First-principles data

When Tl₂PdHgCl₆ (space group C2/m) is calculated with r²SCAN, the electron band mass is 1.64 m0.

When SrZnO2 (space group Cmcm) is calculated with r²SCAN, the lattice parameter a is 3.346 Å, the lattice parameter b is 11.39 Å, the c-axis lattice parameter is 5.782 Å, the density is 5.576 g/cc, the average nearest-neighbor distance ⟨dNN⟩ is 2.119 Å and the average distance from Zn to its 4 nearest neighbors is 1.970 Å.

We ran PBEsol on Cs₄Au₂PBi (space group Amm2) and found that its V/N is 38.0 A^3/atom.

When Sr₃Ga₂S₆ (space group I4/mmm) is calculated with r²SCAN, the E_form is -1.60 eV atom⁻¹.

When Sc4InAlN6 (space group C2/m) is calculated with r²SCAN, the lattice parameter a is 5.484 Å, the lattice parameter b is 9.409 Å, the c-axis lattice parameter is 5.476 Å, the density is 5.059 g/cc, the average nearest-neighbor distance ⟨dNN⟩ is 2.169 Å and the ∠(a, c) of the conventional cell is 109.5 deg.

When RaS2 (space group C2/c) is calculated with HISS, the V/N is 31.7 A^3/atom.

When ordered BaS₀.₂Se₀.₈ (space group Immm) is calculated with PBEsol, the E_form is -2.09 eV atom⁻¹.

We ran r²SCAN on CuSiP2 (space group I-42d) and found that its V/N is 17.7 A^3/atom.

When AlScIn₂N₄ (space group Cm) is calculated with PET-OMAD-S (machine-learned potential), the min. optical phonon freq. at Γ (imag. as negative) is 135.6 1/cm.

When Ba₂AuSb (space group Fm3̄m) is calculated with r²SCAN, the V/N is 35.3 A^3/atom.

We ran HISS on SrAg₂Ga (space group R3̄m) and found that its polycrystalline transverse sound velocity is 1.877 km/s and its Debye characteristic temperature from elastic data is 212.7 K.

When RaMgPH (space group P3m1) (+1% biaxial strain in the (0001) plane, other dimensions held) is calculated with r2SCAN+D3(BJ) (remark: without LO-TO splitting), the highest-frequency Γ mode without LO–TO splitting is 1031 1/cm.

We ran HSE06 on IrCu₃ (space group Pmmm) and found that its V/N is 12.7 A^3/atom.

We ran r²SCAN on ordered Mg₀.₅Zn₀.₅O (space group Cmmm) and found that its directionally averaged lattice thermal conductivity κL at room temperature is 28.43 W/m-K and its Tr(κL)/3 at room temperature with zero isotopic mass variance is 30.16 W/m-K.

When Zr₂RuGe (space group P2₁/m) is calculated with SevenNet-0 (machine-learned potential), the min. optical phonon freq. at Γ (imag. as negative) is 61.75 1/cm.

We ran mBEEF on NaLi2AgI4 (space group I-42m) and found that its E_form is -1.22 eV atom⁻¹.

When Mg₃CdRh₄Ge₂ (space group Cm) is calculated with r²SCAN, the average distance from Mg to its 6 nearest neighbors is 2.819 Å and the average distance from Cd to its 6 nearest neighbors is 2.822 Å.

We ran r²SCAN on Ta₂GaC MAX phase (space group P6₃/mmc) (+2.4% uniaxial strain along [1-100]) (remark: without LO-TO splitting) and found that its highest-frequency Γ mode without LO–TO splitting is 672 1/cm.

We ran r2SCAN+D3(BJ) on ordered Ge₀.₅Si₀.₅C (space group P4̄m2) (+1.2% biaxial strain in the (001) plane) and found that its theoretical band gap is 1.91 eV.

When arsenic(III) sulfide (space group Pnma) is calculated with r2SCAN+D3(BJ), the E_form is -0.19 eV atom⁻¹. In the lab, As2S3 (orpiment, P21/c) shows a formation enthalpy of -96.2 kJ/mol, or -0.199 eV/atom (298.15 K).

We ran vdW-DF-cx on tristrontium aluminate (space group I4/mmm) and found that its E_form is -3.21 eV atom⁻¹. Experiment gives Sr3Al2O6 (Pa-3) a formation enthalpy of -844.79 kcal/mol (298 K).

We ran HSE06 on BeZn₂Te₃ (space group Cc) and found that its E_form is -0.57 eV atom⁻¹.

When Sn₂TiS₅Se (space group Cm) is calculated with PBEsol (remark: doubtful: the gap is so narrow that the bands may be crossed or inverted), the theoretical band gap is 0.10 eV.

We ran HISS+SOC on K₂NaInI₄ (space group P2/m) and found that its theoretical band gap is 3.56 eV.